Computed values

| Formula | Theory | Remark | Single-path hopping rate in the second most favorable direction at 25 °C [s⁻¹] | Single-path hopping rate in the second most favorable direction at 100 °C [s⁻¹] | Single-path hopping rate in the second most favorable direction at 250 °C [s⁻¹] | Single-path hopping rate in the second most favorable direction at 400 °C [s⁻¹] |
|---|---|---|---|---|---|---|
| lone V adatom on the bare (010) face of NiSi (space group No. 62 in the Pnma setting, b shortest) | transition-state theory on RPBE with r2SCAN+rVV10's prefactor | the same calculation in r2SCAN+rVV10 missed its lab check on barriers; the adatom is metastable, as it's lower once it enters or rearranges the surface; probably depends on the cell's size; functionals disagree on its spin; the thin slab distorts; the surface is metastable, as it has a lower form | 5.2e-20 | 1.6e-13 | 3.8e-06 | 0.047 |
| isolated Sb adatom on clean, distorted cubic TaN(100) | transition-state theory on rev-vdW-DF2 | the same calculation in r2SCAN+rVV10 missed its lab check on barriers; a lower route may have been missed; a soft, vacancy-free slab, unlike the real crystal | 2700 | 150000 | 1.5e+07 | 1.9e+08 |
| isolated Cl adatom on the bare GaAs(110) surface | transition-state theory on HSE06//r2SCAN+rVV10 with r2SCAN+rVV10's prefactor | the same calculation in r2SCAN+rVV10 missed its lab check on barriers; the program warned about an electronic state | 0.00092 | 1.4 | 5700 | 580000 |
| a single Pb adatom on W(100) | transition-state theory on r2SCAN+rVV10 | this method missed its lab check on barriers; the slab's magnetism may be an artefact | 8.6e-09 | 0.00012 | 5.8 | 2400 |